Simulation summary

Formula	Symmetry	Case	Functional	Remark	Energy relative to the wurtzite structure [meV/atom]
rock-salt gallium nitride	No. 225	-	WC	-	417.3
BN	Fm-3m	-	r²SCAN	doubtful: it includes the strain energy of another functional's geometry	1856
4H-ZnS	P63mc	started as P63mc (form 2)	rSCAN	doubtful: it includes the strain energy of another functional's geometry	-1.29
InN	F-43m	-	optB86b-vdW	doubtful: it includes the strain energy of another functional's geometry	8.73